Task: estimate the ωB97M-V//ωB97X-D3(BJ) result for gaseous InMe2(CF3) (name: dimethyl(trifluoromethyl)indium).
Answer: In 5p character of the added electron's orbital in the geometry-optimised anion 50 %, In 5s character of the added electron's orbital in the geometry-optimised anion 22 %, C 2p character of the added electron's orbital in the geometry-optimised anion 11 %, H 1s character of the added electron's orbital in the geometry-optimised anion 4 %, fraction of the relaxed anion's excess-electron orbital outside the occupied free-atom shells 8 % and r.m.s. radius of the attached electron's orbital in the geometry-optimised anion 2.1 Å

Q: What does ωB97M-V//ωB97X-D3(BJ) give for gaseous In(O2CH) (name: (formato)indium)?
A: The In 5p character of the added electron's orbital in the geometry-optimised anion is 98 % and the r.m.s. radius of the attached electron's orbital in the geometry-optimised anion is 2.7 Å.